Simulation summary

Q: What does r2SCAN give for Cd on Y's site in YAl3N4 (Cm) (an ordered alloy) (remark: the spin is unsure; this charge state isn't settled)?
A: The m_loc(Cd), q = +2, PAW-sphere projection is 0.03 μ_B and the m_loc(Cd), q = 0, PAW-sphere projection is 0.04 μ_B.